First-principles data

HfO2(-111) (monoclinic, hydroxylated, terminal OH 2.3/nm², bridging OH 2.3/nm²), reaction O-H* + HfCl4 → O-HfCl3* + HCl at a full inhibitor layer of (dimethylamino)trimethylsilane (bound by SiMe3(NMe2) + H* → SiC3H9* + C2H7N; 3.1 per nm²), less one molecule per cell,, cell footprint 1.31 nm², gas pressure set to 10 Pa by transition-state theory on ωB97M-V//r²SCAN+rVV10 (remark: not checked against measurements; from a constrained structure, not a true saddle; the reference layer relaxed to a lower form; with estimated vibrations) -> log10 of the net rate per site in s⁻¹, ignoring competing reactions (150 °C) -5.0, log10 of the net rate per site in s⁻¹, ignoring competing reactions (250 °C) -1.4, log10 of the net rate per site in s⁻¹, ignoring competing reactions (350 °C) 1.0